Q: What does r2SCAN give for the (010) surface plane of Ti2N2S (Cmc21) (film thickness 11.8 Å)?
A: The calculated E_gap is 1.81 eV.